Simulation summary

GGA-PBEsol predicts that Ba4CrCuF12 (C2/m) has a theoretical E_gap of 1.81 eV.

MACE-MPA-0 (machine-learned potential) predicts that BaSrNH (Cm, no. 8) has a compression modulus of 42 GPa.

r2SCAN+rVV10 predicts that the V_Ge (q = 0) defect in Cs₂GeI₄ (I4/mmm, no. 139) (supercell of 35 atoms) (remark: doubtful: the moment doesn't fit the electron count, so bands are partly filled on this k-mesh) has a net spin magnetic moment per cell of 0.502 μB and a largest atomic spin magnetic moment of 0.036 μB.

HSE12s gives a Rb₂HOCl(010) slab (P2₁/m, no. 11) (film thickness 8.8 Å) a valence band maximum below the vacuum level of 6.13 eV.

HISS predicts that a MgTl₂SiTe₄(100) slab (I4̄2m, no. 121) (film thickness 16.7 Å) has an electron affinity of 4.68 eV.

r²SCAN gives a neutral Mn vacancy in TaMnPt2 (P4/mmm) (32-atom cell) an electronic density of states near the Fermi level (within about 0.4 eV) of 0.468 states/eV per atom, a spin polarisation near the Fermi level of -41.43 %, a net spin magnetic moment per cell of 12.9 μB and a largest atomic spin magnetic moment of 3.131 μB.

HISS gives Mn₃Ga₄ (R3̄m, no. 166) an electronic density of states near the Fermi level (within about 0.2 eV) of 0.197 states/eV per atom, a spin polarisation near the Fermi level of 13.45 % and a largest atomic spin magnetic moment of 3.878 μB.

HSE gives the Sb_Zr defect in Zr₂Si (dizirconium silicide) (I4/mcm, no. 140) (substituted fraction x = 1/16) an electronic density of states near the Fermi level (within about 0.4 eV) of 0.371 states/eV per atom.

GGA-PBEsol gives the (100) surface of KNa2P (Pmmn) (19.6 Å film) an E_surf of 0.47 J/m^2.

GGA-PBEsol gives the Ti_Sc defect (site 3 of 3) in ordered Sc₀.₅In₀.₅N (P1, no. 1) (substituted fraction x = 1/6) a ΔE_sub of 0.90 eV.

HSE predicts that the (112̄0) facet of BaPbF₆ (barium hexafluoroplumbate(IV)) (R3̄, no. 148) (film thickness 7.4 Å) has a theoretical E_gap of 5.79 eV.

r²SCAN gives a TiTa₂Nb₂(100) slab (C2/m, no. 12) (film thickness 6.7 Å) an E_surf of 2.86 J/m^2.